When Ni2Pd2Si in Cmmm, orthorhombic (3:3 superlattice) is calculated with PBEsol, the DOS near EF (about ±0.4 eV) is 0.793 states/eV per atom. When Ag2Bi2S3Se3Sr2 in P-1, triclinic (2:2 superlattice) is calculated with r2SCAN+D3(BJ) (remark: doubtful: it includes the strain energy of another functional's geometry), the formation energy per atom is -1.02 eV/atom. We ran WC on AlInN4Sc2 in Pm, monoclinic (remark: doubtful) and found that its directional harmonic mean hole mass ⟨1/mh*⟩⁻¹ is 1.068 m₀. We ran OFR2 on CaHMnSb in P4/nmm, tetragonal (remark: not the ground state) and found that its net spin moment is 0.56 Bohr magnetons per atom.